Calculated properties

According to HSE, a Ti(Si)-V(Si) pair in 4H-silicon carbide (4H polytype, charge -3, spin 1/2, on the hexagonal site of Si and the quasi-cubic site of Si, about C1 symmetry, nucleus: Ti with 4 C at 1.85 to 2.19 Å, part of the defect, 4.32 Å from the atom with the most spin) (remark: transition-metal guests' couplings missed their lab check) has a principal value of A(⁴⁷Ti) with the smallest magnitude of 0.15 MHz, a ⁴⁷Ti hyperfine matrix eigenvalue with the second-largest absolute value of -0.27 MHz, a ⁴⁷Ti principal hyperfine coupling constant (largest in magnitude) of 0.44 MHz and an a_iso^core(⁴⁷Ti) of 0.28 MHz.
At the HSE level, the V(O) defect in rutile titanium dioxide (space group No. 136) (charge +1, spin 1/2, about Cs symmetry, nucleus: Ti with 6 O at 1.87 to 2.02 Å, 2.82 Å from the atom with the most spin) (remark: hardly checked against measurements for such a metal; the defect's images may have set the spin's place; much of the isotropic part may be the PAW potential's error; its structure isn't quite that of the measured centre; the orbital term is left out, and may be large) shows a principal value of A(⁴⁷Ti) with the smallest magnitude of -0.12 MHz, a ⁴⁷Ti hyperfine matrix eigenvalue with the second-largest absolute value of 2.69 MHz, a ⁴⁷Ti principal hyperfine coupling constant (largest in magnitude) of 5.35 MHz and an a_iso^core(⁴⁷Ti) of 6.06 MHz.